Calculated properties

Mg2SiO4 [P-3m1], -2.25% uniaxial strain along [1-100] | PBEsol | strong-absorption onset (α = 10 μm⁻¹): 5.968 eV | reflectance (589 nm): 7.293 % | refractive index at a wavelength of 589 nm: 1.740 | imaginary part of the refractive index at 589 nm: 0.000 | refractive index at a wavelength of 193 nm: 2.004 | imaginary part of the refractive index at 193 nm: 0.191 [experiment: unstrained Mg2SiO4 (forsterite, Pnma): refractive index 1.66 (at 589 nm)]
Pt7Ag [Fm-3m] | PBEsol (remark: doubtful) | DOS near E_F (about ±0.2 eV): 1.242 states/eV per atom